{"compound": "orthorhombic Cd₃SSe₂", "space_group": "Imm2, #44", "method": "r2SCAN meta-GGA", "E_f [eV/atom]": -0.8}
{"compound": "trigonal Sn₃SiGe₅C₉", "space_group": "P31m, #157", "method": "PBE+SOC", "remark": "doubtful: it includes the strain energy of another functional's geometry", "E_f [eV/atom]": 0.5}
{"compound": "trigonal AgAl", "space_group": "P3̄m1, #164", "method": "WC", "remark": "doubtful: it includes the strain energy of another functional's geometry", "E_f [eV/atom]": 0.0}
{"compound": "trigonal Pb₃SeTe₂", "space_group": "P3̄m1, #164", "method": "DFT (PBE)", "E_f [eV/atom]": -0.5}
{"compound": "orthorhombic RuNi₂Si₆", "space_group": "Immm, #71", "method": "PET-OMat-S (machine-learned potential)", "E_f [eV/atom]": -0.4}
{"compound": "tetragonal copper monoxide (CuO)", "space_group": "P4₂/mmc, #131", "method": "PBE+D3", "remark": "doubtful: it includes the strain energy of another functional's geometry", "E_f [eV/atom]": -0.5, "measured": "CuO (tenorite, C2/c): formation enthalpy = -157.3 kJ/mol, or -0.8152 eV/atom (298 K)"}
{"compound": "zircon-type scandium(III) phosphate", "method": "DFT-LDA", "E_f [eV/atom]": -3.3}
{"compound": "HfTiSe2Te2", "space_group": "P3m1", "method": "DFT (PBEsol)", "remark": "doubtful: it includes the strain energy of another functional's geometry", "E_f [eV/atom]": -1.0}
{"compound": "Mg2Ga3AlO8", "space_group": "Cm", "method": "DFT (PBEsol)", "remark": "doubtful: it includes the strain energy of another functional's geometry", "E_f [eV/atom]": -2.4}
{"compound": "MgZn2-type ZrRe₂", "method": "revTPSS", "remark": "doubtful: it includes the strain energy of another functional's geometry", "E_f [eV/atom]": -0.3}
{"compound": "rhombohedral SbGaSe₂Te", "space_group": "R3m, #160", "system": "free-standing 2D crystal, layer count 1", "method": "MACE-MPA-0 (machine-learned potential)", "remark": "doubtful: it includes the strain energy of another functional's geometry", "E_f [eV/atom]": -0.3}
{"compound": "monoclinic GaAl₂As₂Sb", "space_group": "Cm, #8", "method": "PET-OMAD-S (machine-learned potential)", "E_f [eV/atom]": -0.3}